DFT results

TaN(0001) (P-62m, No. 189), ε-phase structure, 17.5 Å slab, relaxed in the 1×1 cell, a cut that shares one atomic plane's atoms between the two sides, with N outermost on one side and Ta and N on the other, on the side cut with N outermost, for the Ta atom 1.22 Å below the outermost atom | r2SCAN (remark: r2SCAN probably overstates the clean faces' magnetism) | outward displacement from the bulk site 0.03 Å | lateral displacement from the bulk site 0.05 Å | Bader charge 1.49 e | shortest Ta-N distance 1.911 Å | atomic magnetic moment 0.21 μB
BeSe(110) (F-43m, No. 216), Be site 1.87 Å under the highest surface atom, optimized 1×1 slab, 18.3 Å thick, cut between layers with spacing d = 1.83 Å, Be + Se termination at both top and bottom | r2SCAN | outward displacement from the bulk site 0.07 Å | lateral displacement from the bulk site 0.01 Å | Bader charge 1.61 e | shortest Be-Se distance 2.238 Å
HfC(111) (Fm-3m, No. 225), C atom 1.91 Å below the top atom on the C termination, 16.1 Å thick (1×1) slab with opposite Hf and C terminations, cut between layers 1.34 Å apart and relaxed | r2SCAN (remark: r2SCAN probably overstates the clean faces' magnetism; may depend on the slab's thickness) | outward displacement from the bulk site 0.01 Å | lateral displacement from the bulk site 0.00 Å | Bader charge -1.68 e | shortest C-C distance 1.91 Å | atomic magnetic moment 0.00 μB
NbP(001) (I4_1md, No. 109), NbAs prototype, asymmetric slab 17.2 Å thick, relaxed (1×1) cell, interplanar gap at the cut 1.91 Å, Nb and P terminations, Nb site 0.92 Å beneath the outermost atom of the P-terminated surface | r2SCAN (remark: r2SCAN probably overstates the clean faces' magnetism; the clean faces are a reconstruction, which may need heat to form) | outward displacement from the bulk site 0.02 Å | lateral displacement from the bulk site 0.00 Å | Bader charge 1.35 e | shortest Nb-P distance 2.533 Å
W (Im-3m, No. 229), kink in the [1-11]-oriented step on the (110) surface, W atom with coordination number 11 (cutoff 3.28 Å) on the unreconstructed (17 14 -5) vicinal surface, kink spacing 11.8 Å, terrace width 9.2 Å | PBEsol | outward displacement from the bulk site (normal to the vicinal surface) 0.00 Å | mean change in its bond lengths from the bulk -0.5 % | centre of its occupied d states (relative to the Fermi level) -2.57 eV
Al (Fm-3m, No. 225), kink on the close-packed B-type step (triangular microfacet) on the (111) surface, averaged over aluminum atoms having 9 neighbors within a 3.41 Å radius, from high-index (9 11 5) without reconstruction, 7.1 Å between kinks, terraces of width 8.2 Å | PBEsol | outward displacement from the bulk site (normal to the vicinal surface) 0.00 Å | mean change in its bond lengths from the bulk -0.6 %
CuPd (Pm-3m), (110) surface, 16.9 Å slab, relaxed in the 1×1 cell, cut between atomic planes 2.11 Å apart, with Cu and Pd outermost on both sides, for the Pd atom 2.09 Å below the outermost atom | r2SCAN | outward displacement from the bulk site 0.00 Å | lateral displacement from the bulk site 0.00 Å | Bader charge -0.23 e | shortest Pd-Cu distance 2.563 Å
Ir (Fm-3m, No. 225), kink in the [1-10]-oriented step on the (110) surface, averaged over iridium atoms having 7 neighbors within a 3.25 Å radius, from high-index (10 11 -2) without reconstruction, 10.8 Å between kinks, terraces of width 10.1 Å | PBEsol | outward displacement from the bulk site (normal to the vicinal surface) -0.14 Å | mean change in its bond lengths from the bulk -2.4 % | centre of its occupied d states (relative to the Fermi level) -2.95 eV
ZrC (Fm-3m), (210) surface, 15.8 Å slab, relaxed in the 1×1 cell, cut between atomic planes 1.05 Å apart, with Zr and C outermost on both sides, for the Zr atom 1.06 Å below the outermost atom | r2SCAN | outward displacement from the bulk site -0.11 Å | lateral displacement from the bulk site 0.07 Å | Bader charge 1.91 e | shortest Zr-C distance 2.169 Å
RuO2(101) (P4_2/mnm, No. 136), rutile structure, 15.3 Å thick slab, O-terminated on both sides, relaxed in a (1×1) surface cell, cleaved between atomic planes 0.99 Å apart, O atom 2.49 Å below the topmost atom | r2SCAN | outward displacement from the bulk site -0.01 Å | lateral displacement from the bulk site 0.01 Å | Bader charge -0.87 e | shortest O-Ru distance 1.921 Å
TiN (Fm-3m, No. 225), open step along [11-2] on the Ti-terminated (111) surface, unreconstructed single-layer step on vicinal (153), 4.5 Å terraces, second-lowest-energy edge termination (PBEsol, mid-range μ), least-coordinated atom Ti with CN 2, stoichiometric, Ti site with 2 neighbours within 2.53 Å | PBEsol | outward displacement from the bulk site (normal to the vicinal surface) -0.18 Å | mean change in its bond lengths from the bulk -7.7 % | centre of its occupied d states (relative to the Fermi level) -2.22 eV
GaSe(0001) (P6_3/mmc, No. 194), β-GaS-type structure, 16.1 Å slab, relaxed in the 1×1 cell, cut between atomic planes 3.31 Å apart, with Se outermost on both sides, for the outermost Se atom | r²SCAN+rVV10 | outward displacement from the bulk site 0.00 Å | lateral displacement from the bulk site 0.00 Å | Bader charge -0.73 e | shortest Se-Ga distance 2.459 Å
SiO2(100) (P4_2/mnm, No. 136), rutile structure, 16.7 Å thick slab, O-terminated on both sides, relaxed in a (1×1) surface cell, cleaved between atomic planes 0.47 Å apart, O atom 2.20 Å below the topmost atom | r2SCAN | outward displacement from the bulk site -0.02 Å | lateral displacement from the bulk site 0.05 Å | Bader charge -1.65 e | shortest O-Si distance 1.72 Å
PtSi(001) (Pnma, No. 62), MnP structure type, b < a < c setting, 17.9 Å thick slab, 1×1 relaxation cell, cut across an interplanar spacing of 0.98 Å, both faces Si-terminated, for the Si atom 1.90 Å beneath the outermost atom | r2SCAN (remark: in r2SCAN the structure is unstable, or nearly so, even before it's strained) | outward displacement from the bulk site 0.12 Å | lateral displacement from the bulk site 0.13 Å | Bader charge 1.34 e | shortest Si-Pt distance 2.356 Å
Rh (Fm-3m, No. 225), [1-12] step on the (110) surface, mean for Rh atoms coordinated by 11 atoms within 3.20 Å, non-reconstructed (7 5 -1) vicinal with single-height steps separating terraces of width 6.5 Å | PBEsol | outward displacement from the bulk site (normal to the vicinal surface) 0.03 Å | mean change in its bond lengths from the bulk -0.5 % | centre of its occupied d states (relative to the Fermi level) -3.00 eV
Ge (Fd-3m), (100) surface, 19.9 Å slab, relaxed in the 1×1 cell, cut between atomic planes 1.42 Å apart, for the outermost Ge atom | r2SCAN | outward displacement from the bulk site -0.17 Å | lateral displacement from the bulk site 0.86 Å | Bader charge 0.16 e | shortest Ge-Ge distance 2.483 Å
CuAl2(001) (I4/mcm, No. 140), C16 structure, 16.8 Å slab, relaxed in the 1×1 cell, cut between atomic planes 1.20 Å apart, with Cu outermost on one side and Al on the other, on the side cut with Cu outermost, for the outermost Cu atom | r2SCAN | outward displacement from the bulk site 0.21 Å | lateral displacement from the bulk site 2.99 Å | Bader charge -1.08 e | shortest Cu-Al distance 2.446 Å
Ni (Fm-3m, No. 225), A-step kink (close-packed edge, square microfacet) on (111) terraces, averaged over nickel atoms having 7 neighbors within a 2.94 Å radius, from high-index (659) without reconstruction, 8.6 Å between kinks, terraces of width 8.1 Å | PBEsol | outward displacement from the bulk site (normal to the vicinal surface) -0.12 Å | mean change in its bond lengths from the bulk -2.0 % | centre of its occupied d states (relative to the Fermi level) -1.69 eV | atomic magnetic moment 0.73 μB
TiO2 (P42/mnm), (111) surface, rutile-type structure, 15.3 Å slab, relaxed in the 1×1 cell, a corrugated cut whose sides interlock by 0.24 Å, with O outermost on both sides, on one of the slab's two faces, for the O atom 0.65 Å below the outermost atom | r2SCAN (remark: may depend on the slab's thickness; the clean faces are a reconstruction, which may need heat to form) | outward displacement from the bulk site -0.06 Å | lateral displacement from the bulk site 0.62 Å | Bader charge -1.21 e | shortest O-Ti distance 1.901 Å
TiSi(011) (Pnma, No. 62), FeB type, b < c < a, 17.6 Å slab relaxed in a 1×1 surface cell, cleaved between planes 0.62 Å apart, Si-terminated on both sides, Si atom 2.29 Å beneath the outermost atom | r2SCAN (remark: r2SCAN probably overstates the clean faces' magnetism) | outward displacement from the bulk site -0.02 Å | lateral displacement from the bulk site 0.03 Å | Bader charge -1.35 e | shortest Si-Si distance 2.336 Å | atomic magnetic moment 0.00 μB
RuTi (Pm-3m), (111) surface, 15.9 Å slab, relaxed in the 1×1 cell, cut between atomic planes 0.89 Å apart, with Ti outermost on one side and Ru on the other, on the side cut with Ru outermost, for the Ti atom 2.37 Å below the outermost atom | r2SCAN (remark: r2SCAN probably overstates the clean faces' magnetism) | outward displacement from the bulk site 0.05 Å | lateral displacement from the bulk site 0.00 Å | Bader charge 1.42 e | shortest Ti-Ru distance 2.37 Å | atomic magnetic moment 0.01 μB
HfN(111) (Fm-3m, No. 225), N termination, N site 2.44 Å deeper than the outermost atom, 15.7 Å slab with Hf-terminated back face, cleaved at a 1.31 Å interplanar gap, geometry optimized with 1×1 periodicity | r2SCAN (remark: r2SCAN probably overstates the clean faces' magnetism) | outward displacement from the bulk site -0.10 Å | lateral displacement from the bulk site 0.00 Å | Bader charge -1.85 e | shortest N-Hf distance 2.2 Å | atomic magnetic moment 0.00 μB
Co (Fm-3m), B step (close-packed, with a triangular microfacet) on the (111) surface, unreconstructed, one layer high, from the vicinal (331) surface with terraces 5.0 Å wide, for the Co atom with 9 neighbours within 2.94 Å | PBEsol | outward displacement from the bulk site (normal to the vicinal surface) -0.03 Å | mean change in its bond lengths from the bulk -1.2 % | centre of its occupied d states (relative to the Fermi level) -2.12 eV | atomic magnetic moment 1.73 μB
TaAl3(101) (I4/mmm, No. 139), Al3Ti-type (D0_22), relaxed 1×1 slab of 17.5 Å, cut across a 0.87 Å interlayer spacing, Al termination on both faces, surface Al atom on one face | r2SCAN (remark: r2SCAN probably overstates the clean faces' magnetism) | outward displacement from the bulk site (the lower of its 2 distinct values) -0.08 Å | outward displacement from the bulk site (the higher of its 2 distinct values) -0.07 Å | lateral displacement from the bulk site (the lower of its 2 distinct values) 0.01 Å | lateral displacement from the bulk site (the higher of its 2 distinct values) 0.21 Å | Bader charge (the lower of its 2 distinct values) 0.17 e | Bader charge (the higher of its 2 distinct values) 0.21 e
Cu3Au (Pm-3m), (111) surface, L12 structure, 17.2 Å slab, relaxed in the 1×1 cell, cut between atomic planes 2.16 Å apart, with Cu and Au outermost on both sides, for the Cu atom 0.11 Å below the outermost atom | r2SCAN | outward displacement from the bulk site -0.06 Å | lateral displacement from the bulk site 0.05 Å | Bader charge 0.15 e | shortest Cu-Cu distance 2.557 Å
Mo2C(001) (Pbcn, No. 60), ζ-Fe2N-type structure, axes a < c < b, 15.6 Å slab, relaxed in the 1×1 cell, a cut that shares one atomic plane's atoms between the two sides, with C outermost on both sides, for the Mo atom 1.64 Å below the outermost atom | r2SCAN | outward displacement from the bulk site -0.09 Å | lateral displacement from the bulk site 0.17 Å | Bader charge 0.53 e | shortest Mo-C distance 2.072 Å
Pd2Si(10-10) (P-62m, No. 189), Fe2P-type structure, 16.8 Å slab, relaxed in the 1×1 cell, cut between atomic planes 1.49 Å apart, with Pd and Si outermost on one side and Pd on the other, on the side cut with Pd and Si outermost, for the Si atom 1.86 Å below the outermost atom | r2SCAN (remark: may depend on the slab's thickness; the slab may have begun to change phase, so it may depend on the thickness) | outward displacement from the bulk site 0.05 Å | lateral displacement from the bulk site 0.11 Å | Bader charge 0.92 e | shortest Si-Pd distance 2.396 Å
Ni2Si (Pnma), (001) surface, Co2Si-type structure, axes b < a < c, 21.0 Å slab, relaxed in the 1×1 cell, cut between atomic planes 0.63 Å apart, with Ni outermost on both sides, for the outermost Ni atom | r2SCAN | outward displacement from the bulk site -0.16 Å | lateral displacement from the bulk site 0.03 Å | Bader charge -0.38 e | shortest Ni-Si distance 2.223 Å